DFT results

Task: estimate the LAK on r2SCAN geometries result for the O atom (of those within 4 Å) whose 1s level changes most at an O vacancy holding one H (charge +1) in amorphous gallium-zinc oxide (2:1 Ga:Zn) (remark: such values missed their lab check; a learned potential made the glass; some sites include a lasting rearrangement of the glass).
Answer: ¹⁷O quadrupole coupling constant magnitude C_Q averaged over the 8 sites where the ¹⁷O bonds to 3 Ga 5.32 MHz and mean abs(C_Q) of ¹⁷O bonded to 1 Ga and 2 Zn (4 sites) 4.73 MHz

Task: estimate the r2SCAN result for the O atom (of those within 4 Å) whose 1s level changes most at an O vacancy holding one H (charge -1; with two electrons trapped on metals) in amorphous In-Zn oxide (In:Zn = 2:1) (remark: such values missed their lab check; a learned potential made the glass; most sites may ionize in a larger cell; some sites aren't minima in HSE06; some sites include a lasting rearrangement of the glass; most sites are probably less stable than at charge +1).
Answer: mean abs(C_Q) of ¹⁷O bonded to 3 In and 1 Zn (3 sites) 2.32 MHz and ¹⁷O quadrupole coupling constant magnitude C_Q averaged over the 5 sites where the ¹⁷O bonds to 4 In 2.34 MHz

Q: What does LAK on r2SCAN geometries give for the O atom (of those within 4 Å) whose 1s level changes most at an O vacancy (charge 0) in amorphous 1:2:1 indium-gallium-zinc oxide (remark: such values missed their lab check; a learned potential made the glass; some sites include a lasting rearrangement of the glass)?
A: The mean abs(C_Q) of ¹⁷O bonded to 1 In and 2 Ga (4 sites) is 5.16 MHz, the mean magnitude of the nuclear quadrupole coupling constant C_Q of ¹⁷O over the 9 sites bonded to 1 In, 1 Ga and 1 Zn is 4.76 MHz and the mean magnitude of the nuclear quadrupole coupling constant C_Q of ¹⁷O over the 3 sites bonded to 1 In, 1 Ga and 2 Zn is 2.26 MHz.

Q: What does LAK on r2SCAN geometries give for the O atom (of those within 4 Å) whose 1s level changes most at an O vacancy holding one H (charge -1; with two electrons trapped on metals) in amorphous gallium-zinc oxide (1:1 Ga:Zn) (remark: such values missed their lab check; a learned potential made the glass; some sites may ionize in a larger cell; some sites aren't minima in HSE06; some sites include a lasting rearrangement of the glass)?
A: The absolute value of C_Q(¹⁷O), averaged over 27 sites is 4.27 MHz, the smallest absolute ¹⁷O quadrupole coupling constant C_Q among 27 sites is 1.63 MHz, the ¹⁷O C_Q magnitude (max of 27 sites) is 6.13 MHz, the 1σ spread in the magnitude of C_Q(¹⁷O) across 27 sites is 1.24 MHz, the mean abs(C_Q) of ¹⁷O bonded to 2 Ga and 1 Zn (11 sites) is 4.94 MHz and the mean abs(C_Q) of ¹⁷O bonded to 2 Ga and 2 Zn (3 sites) is 2.67 MHz.

Task: estimate the LAK on r2SCAN geometries result for the O atom (of those within 4 Å) whose 1s level changes most at an O vacancy (charge 0) in amorphous 2:1:1 indium-gallium-zinc oxide (remark: such values missed their lab check; a learned potential made the glass; some sites may ionize in a larger cell; some sites include a lasting rearrangement of the glass).
Answer: ¹⁷O quadrupole coupling constant magnitude C_Q averaged over the 3 sites where the ¹⁷O bonds to 3 In 3.80 MHz, mean abs(C_Q) of ¹⁷O bonded to 3 In and 1 Zn (3 sites) 2.33 MHz, ¹⁷O quadrupole coupling constant magnitude C_Q averaged over the 3 sites where the ¹⁷O bonds to 4 In 2.26 MHz and mean magnitude of the nuclear quadrupole coupling constant C_Q of ¹⁷O over the 3 sites bonded to 1 In, 1 Ga and 2 Zn 2.14 MHz

Q: What does LAK on r2SCAN geometries give for a hydroxyl's O at interstitial H (charge -1; with two electrons trapped on metals) in amorphous 2:1:3 indium-gallium-zinc oxide (remark: such values missed their lab check; a learned potential made the glass; most sites may ionize in a larger cell; some sites aren't minima in HSE06; most sites include a lasting rearrangement of the glass; most sites are probably less stable than at charge +1)?
A: The ¹⁷O quadrupole coupling constant magnitude C_Q averaged over the 4 sites where the ¹⁷O bonds to 3 Zn is 4.73 MHz.

Q: What does r2SCAN give for the O atom (of those within 4 Å) whose 1s level changes most at an O vacancy holding one H (charge -1; with two electrons trapped on metals) in amorphous Ga2O3 (remark: such values missed their lab check; a learned potential made the glass; some sites aren't minima in HSE06; some sites include a lasting rearrangement of the glass)?
A: The absolute value of C_Q(¹⁷O), averaged over 27 sites is 5.10 MHz, the smallest absolute ¹⁷O quadrupole coupling constant C_Q among 27 sites is 2.84 MHz, the ¹⁷O C_Q magnitude (max of 27 sites) is 7.38 MHz, the 1σ spread in the magnitude of C_Q(¹⁷O) across 27 sites is 0.98 MHz, the ¹⁷O quadrupole coupling constant magnitude C_Q averaged over the 4 sites where the ¹⁷O bonds to 2 Ga is 5.09 MHz and the ¹⁷O quadrupole coupling constant magnitude C_Q averaged over the 22 sites where the ¹⁷O bonds to 3 Ga is 5.20 MHz.

Q: What does LAK on r2SCAN geometries give for the O atom (of those within 4 Å) whose 1s level changes most at interstitial H (charge -1) in amorphous 10:1:1 indium-gallium-zinc oxide (remark: such values missed their lab check; a learned potential made the glass; some sites aren't minima in HSE06; some sites include a lasting rearrangement of the glass; most sites probably have a lower form)?
A: The absolute value of C_Q(¹⁷O), averaged over 28 sites is 3.17 MHz, the smallest absolute ¹⁷O quadrupole coupling constant C_Q among 28 sites is 0.89 MHz, the ¹⁷O C_Q magnitude (max of 28 sites) is 5.15 MHz, the 1σ spread in the magnitude of C_Q(¹⁷O) across 28 sites is 1.26 MHz, the ¹⁷O quadrupole coupling constant magnitude C_Q averaged over the 10 sites where the ¹⁷O bonds to 3 In is 3.95 MHz and the mean abs(C_Q) of ¹⁷O bonded to 3 In and 1 Ga (6 sites) is 2.65 MHz.